Calculated properties

compound, functional, interface energy [J/m²]
Hf/ZnO (10-10) metal-semiconductor junction, DFT-r2SCAN, -6.29
YSe on 3C-SiC(110), DFT-r2SCAN, 1.94
Ti2AlN/ZnO (000-1) metal-semiconductor junction, DFT-r2SCAN, -4.81
VP/Si (111) metal-semiconductor junction, DFT-r2SCAN, 1.62
MoIr3/Si (111) metal-semiconductor junction, DFT-r2SCAN, -0.35
CoGa/GaAs (110) metal-semiconductor junction, DFT-r2SCAN, 0.78
Ru2Si/CdZnTe2 (110) metal-semiconductor junction, DFT-r2SCAN, 1.36
Y3Si5/4H-SiC (000-1) metal-semiconductor junction, DFT-r2SCAN, 1.86
"Ni3Si/Si (111) metal-semiconductor junction, with Zr segregated at the interface", DFT-r2SCAN, 0.07
CoSi2/BAs (110) metal-semiconductor junction, DFT-r2SCAN, 1.49
IrGa/GaN (000-1) metal-semiconductor junction, DFT-r2SCAN, 1.51
Be5Au on Si(111), DFT-r2SCAN, 0.69
CuTe on CdTe(001), DFT-r2SCAN, 0.72
"C49-TiSi2 on Si(111), with segregated S", DFT-r2SCAN, 1.02
Ti2In5 on SiGe(001), DFT-r2SCAN, 0.88
"Rh2Si/Si (001) metal-semiconductor junction, with As segregated at the interface", DFT-r2SCAN, 0.40